amorphous WO₃, OH coverage 4.1 nm⁻² (native WOx model), H2O adsorbed on a full inhibitor layer of butylphosphonic acid (bound by BuPO3H2 + OH* → PC4H10O3* + H2O; 1.4 per nm²), 1.46 nm² surface unit cell, gas-phase pressure of 10 Pa by transition-state theory on ωB97M-V//r2SCAN+rVV10 (remark: r2SCAN+rVV10 missed its lab check on layers' densities and losses; one patch of a glass that a learned potential made) → log10 of the equilibrium fractional coverage by the intact molecule, ignoring reactions (250 °C) -7.1
amorphous HfO₂ with 6.7 OH/nm², reaction O-H* + HfCl4 → O-HfCl3* + HCl at a full inhibitor layer of CF3C2H4SH (bound by CF3C2H4SH + OH* → C3H4SF3* + H2O; 3.3 per nm²), less one molecule per cell,, 1.19 nm² of surface per supercell by r2SCAN+rVV10 (remark: not checked against measurements; one patch of a glass that a learned potential made) → transition-state energy (relative to the separated reactants) -0.69 eV, activation barrier (from the adsorbed state) 0.88 eV, shift of the transition-state energy by the inhibitor (inhibited less uninhibited surface, each at its best site) 0.95 eV, reaction energy (from the separated reactants to the adsorbed products) -0.82 eV, reaction energy (from the separated reactants to the separated products) -0.49 eV
bare (100) face of TiN, reaction [C6H6N]* + NiCp2 → C5H5* + [C6H6N]Ni(C5H5) (NiCp2 = bis(cyclopentadienyl)nickel) at a full inhibitor layer of aniline (bound by aniline → C6H6N* + ½ H2; 4.5 per nm²), 1.78 nm² of surface per supercell by rev-vdW-DF2//r2SCAN+rVV10 (remark: not checked against measurements; a structure isn't fully relaxed; from a constrained structure, not a true saddle) → transition-state energy (relative to the separated reactants) 4.17 eV
bare c-TaN(100) (distorted), reaction Hf(NMe2)4 → C8H23HfN4* + H* (by C-H scission, on the surface's metal atoms; Hf(NMe2)4 = tetrakis(dimethylamido)hafnium) at a full inhibitor layer of aniline (bound by aniline → C6H6N* + ½ H2; 3.9 per nm²), less one molecule per cell,, 1.54 nm² of surface per supercell by r2SCAN+rVV10 (remark: not checked against measurements; from a constrained structure, not a true saddle; the ideal slab's distortion is peculiar to this cell) → activation barrier (from the adsorbed state) 1.16 eV
bare Ru(0001), reaction Ru(EtCp)2 → C14H17Ru* + H* (by C-H scission; Ru(EtCp)2 = bis(ethylcyclopentadienyl)ruthenium) at a full inhibitor layer of FC6H4NH2 (bound by FC6H4NH2 → C6H5NF* + ½ H2; 2.5 per nm²), 1.57 nm² cell by r2SCAN+rVV10 → Bader charge of the reacting C atom at the transition state -0.18 e, Bader charge of the reacting H atom at the transition state -0.07 e
bare β-Mo2N(001), MoCl5 adsorbed, 1.44 nm² of surface per supercell by r2SCAN+rVV10 (remark: r2SCAN+rVV10's magnetism here may be an artefact; the slab has a lower form) → shortest distance from the molecule's Cl to the surface's Mo 2.42 Å, elongation of the molecule's most stretched Mo-Cl bond on adsorption 9 %, net Bader charge of the adsorbed molecule -1.52 e
clean Mo(110), H2 adsorbed on a full inhibitor layer of pivalic acid (bound by tBuCOOH → C5H9O* + O* + ½ H2; 2.6 per nm²), 1.54 nm² of surface per supercell by RPBE//r2SCAN+rVV10 (remark: r2SCAN+rVV10 missed its lab check on layers' densities and losses) → molecular adsorption energy (negative if bound) 0.08 eV
Co native oxide surface model: wurtzite CoO(0001), 5.7 OH/nm², all bridging, reaction O-[C6H11]* + MoO2Cl2 → O-MoOCl2(O[C6H11])* at a full inhibitor layer of 3-hexyne (bound by hexyne + H* → C6H11*; 2.8 per nm²), 1.40 nm² of surface per supercell by rev-vdW-DF2//r2SCAN+rVV10 (remark: not checked against measurements; this method nearly closes the oxide's gap) → reaction energy (from the separated reactants to the adsorbed products) -0.12 eV
bare W(110), reaction [C6H6N]* + MoF6 → F* + [C6H6N]MoF5* at a full inhibitor layer of aniline (bound by aniline → C6H6N* + ½ H2; 2.7 per nm²), 1.48 nm² cell by optB88-vdW//r2SCAN+rVV10 (remark: not checked against measurements) → reaction energy (from the separated reactants to the adsorbed products) -1.78 eV
H/Si(100)-(2×1) at one H per dimer atom, reaction Si-H* + Ru(acac)2(CO)2 → Si-Ru(acac)(CO)2* + Hacac (Ru(acac)2(CO)2 = bis(acetylacetonato)dicarbonylruthenium), 2.36 nm² of surface per supercell by HSE06-D3(BJ)//r2SCAN+rVV10 (remark: not checked against measurements) → reaction energy (from the separated reactants to the adsorbed products) -0.94 eV, reaction energy (from the separated reactants to the separated products) -0.99 eV, desorption energy of the gaseous product -0.05 eV
hydroxylated (0001) surface of wurtzite ZnO with 5.6 bridging OH groups per nm², reaction [C6H6N]* + MoCl5 → Cl* + [C6H6N]MoCl4 at a full inhibitor layer of aniline (bound by aniline + OH* → C6H6N* + H2O; 4.9 per nm²), less one molecule per cell,, 1.44 nm² surface unit cell, gas-phase pressure of 10 Pa by transition-state theory on rev-vdW-DF2//r2SCAN+rVV10 (remark: not checked against measurements; from a constrained structure, not a true saddle; in the adsorbed product the ligand only bridges to the surface; its electronic state is in doubt; other bonds change too; the adsorbed precursor is ionized, so this holds only at about one per cell; the polar slab has an unscreened field; the reference layer relaxed to a lower form; with estimated vibrations) → log10 of the net rate per site in s⁻¹, ignoring competing reactions (250 °C) -11.0, log10 of the net rate per site in s⁻¹, ignoring competing reactions (400 °C) -8.7, log10 of the net rate per site in s⁻¹, ignoring competing reactions (550 °C) -7.2
amorphous Al₂O₃ with 7.2 OH/nm², reaction O-H* + Hf(OiPr)4 → O-Hf(OiPr)3* + iPrOH (Hf(OiPr)4 = tetraisopropoxohafnium), 2.22 nm² surface unit cell, gas-phase pressure of 10 Pa by transition-state theory on ωB97M-V//r2SCAN+rVV10 (remark: r2SCAN+rVV10 missed its lab check on sticking probabilities; a lower path may exist; includes a surface proton's move; one patch of a glass that a learned potential made; the slab has a lower form) → Arrhenius activation energy of the reaction from the adsorbed state (250 °C) 0.51 eV, log10 of the rate constant of the reaction from the adsorbed state in s⁻¹ (250 °C) 7.6
amorphous SiO₂ with 4.1 OH/nm², reaction O-[C3H9Si]* + Si(NCO)4 → O-Si(NCO)3* + [C3H9Si]NCO at a full inhibitor layer of (dimethylamino)trimethylsilane (bound by SiMe3(NMe2) + H* → SiC3H9* + C2H7N; 2.8 per nm²), less one molecule per cell,, 1.45 nm² of surface per supercell by HSE06-D3(BJ)//r2SCAN+rVV10 (remark: not checked against measurements; one patch of a glass that a learned potential made; the slab has a lower form) → transition-state energy (relative to the separated reactants) 1.69 eV, activation barrier (from the adsorbed state) 2.61 eV, reaction energy (from the separated reactants to the adsorbed products) -0.52 eV, reaction energy (from the separated reactants to the separated products) -0.08 eV
amorphous-like RuO₂ layer on Ru(0001) with 3.8 surface OH per nm² (modelling Ru's native oxide), bis(tert-butylimido)bis(dimethylamido)molybdenum adsorbed, 1.57 nm² of surface per supercell by transition-state theory on rev-vdW-DF2//r2SCAN+rVV10 (remark: not checked against measurements; includes a change of the surface's moments; its electronic state is in doubt; one patch of a glass that a learned potential made) → Arrhenius activation energy of molecular desorption (250 °C) 2.60 eV, log10 of the rate constant of molecular desorption in s⁻¹ (150 °C) -7.1, log10 of the rate constant of molecular desorption in s⁻¹ (250 °C) -1.2, log10 of the rate constant of molecular desorption in s⁻¹ (350 °C) 2.8, log10 of the rate constant of molecular desorption in s⁻¹ (450 °C) 5.7
bare Cu(111), reaction Hf(MeCp)2Me2 → C14H19Hf* + H* (by C-H scission; Hf(MeCp)2Me2 = dimethylbis(methylcyclopentadienyl)hafnium) at a full inhibitor layer of butanethiol (bound by BuSH → C4H9S* + ½ H2; 6.1 per nm²), 1.48 nm² cell by r2SCAN+rVV10 (remark: not checked against measurements; a surface atom is drawn up, over an unknown barrier; from a constrained structure, not a true saddle) → transition-state energy (relative to the separated reactants) 3.72 eV, activation barrier (from the adsorbed state) 4.19 eV, shift of the transition-state energy by the inhibitor (inhibited less uninhibited surface, each at its best site) 3.61 eV
Si₀.₅Ge₀.₅(100) with Si–Ge dimers each carrying OH on the Si and H on the Ge, the OH alternating sides along the row, reaction Ge-H* + MoO2Cl2 → Ge-MoO2Cl* + HCl, 1.22 nm² of surface per supercell by r2SCAN+rVV10 (remark: this method missed its lab check on barriers; a lower path may exist; one random arrangement of the alloy) → transition-state energy (relative to the separated reactants) 0.23 eV
amorphous MoO3 with 4.1 OH per nm² (a model of molybdenum's native oxide), tricarbonyl(trimethylenemethane)ruthenium adsorbed on a full inhibitor layer of pyridine (bound by pyridine → C5H4N* + H*; 2.0 per nm²), less one molecule per cell,, 1.46 nm² cell, gas at 10 Pa by transition-state theory on r2SCAN+rVV10 (remark: not checked against measurements; one patch of a glass that a learned potential made; with estimated vibrations) → log10 of the equilibrium fractional coverage by the intact molecule, ignoring reactions (250 °C) -6.8
amorphous Si2N2O with 1.7 NH2, 3.4 OH and 3.4 NH per nm², bis(ethylcyclopentadienyl)ruthenium adsorbed on a full inhibitor layer of (dimethylamino)trimethylsilane (bound by SiMe3(NMe2) + H* → SiC3H9* + C2H7N; 2.5 per nm²), less one molecule per cell,, 1.18 nm² cell by transition-state theory on rev-vdW-DF2//r2SCAN+rVV10 (remark: not checked against measurements; one patch of a glass that a learned potential made; the slab has a lower form; with estimated vibrations) → log10 of the rate constant of molecular desorption in s⁻¹ (150 °C) 11.9
β-Si3N4(0001) with 6.0 OH and 6.0 NH per nm², carrying the product of O-H* + Mo(PhEt)2 → O-Mo(PhEt)(PhEt·H)*, reaction Mo(PhEt)(PhEt·H)* + H2 → MoH(PhEt)(PhEt·H)* + H* (with that H on an atom that held the fragment), 1.50 nm² of surface per supercell by HSE06-D3(BJ)//r2SCAN+rVV10 (remark: not checked against measurements; a product has no bond to the surface, and might desorb; other bonds change too; the reference surface relaxed to a lower form; the slab has a lower form; the surface rearranged as it relaxed) → reaction energy (from the separated reactants to the adsorbed products) -0.71 eV
Cu₂O(100) with 5.6 bridging OH/nm² (model of native copper oxide), reaction O-H* + MoO2(acac)2 → O-MoO(OH)(acac)2* (MoO2(acac)2 = bis(acetylacetonato)dioxomolybdenum), 1.43 nm² of surface per supercell by HSE06-D3(BJ)//r2SCAN+rVV10 (remark: r2SCAN+rVV10 missed its lab check on barriers; a higher saddle may lie on the way; an unconfirmed saddle) → transition-state energy (relative to the separated reactants) 0.01 eV
bare Cu(111) versus α-cristobalite SiO2(101) with 4.9 NH2 per nm², initial uptake of (cyclopentadienyl)tris(dimethylamido)hafnium with no inhibitor, precursor partial pressure 10 Pa by transition-state theory on optB88-vdW//r2SCAN+rVV10 (no better than guessing on published processes) (remark: r2SCAN+rVV10 missed its lab check on sticking probabilities; first steps on ideal surfaces, not a film's selectivity; the slab has a lower form; this approach missed its lab check on selectivity; uptake on Cu(111) may be too high) → log10 of the uptake rate on Cu(111) over that on aminated cristobalite (150 °C) 2.6, log10 of the uptake rate on Cu(111) over that on aminated cristobalite (250 °C) 2.9, log10 of the uptake rate on Cu(111) over that on aminated cristobalite (350 °C) 2.8